Within r²SCAN, Sc3Si (P42/n) is found to have an average atomic basin volume of scandium from Bader analysis of 17.4 Å^3 and an average atomic basin volume of silicon from Bader analysis of 34.0 Å^3.